Simulation summary

## Mn3Se2Te in #156, on the lattice of Cu3Se2Te
PBEsol results
magnetic moment per atom: 1.51 μB per atom